DFT results

Task: estimate the PBEsol+SOC result for the point defect Ag_{Pd} in Co5Pd (P-3m1) (25% Ag doping).
Answer: density of states within about 0.4 eV of the Fermi level 0.958 states/eV per atom, net spin moment of the cell 33.53 μB, largest spin moment on one atom 1.777 μB and largest orbital moment on one atom, in size 0.087 μB

Task: estimate the mBEEF result for Pt4Zn3Al (C2/m) (remark: doubtful).
Answer: density of states within about 0.4 eV of the Fermi level 0.181 states/eV per atom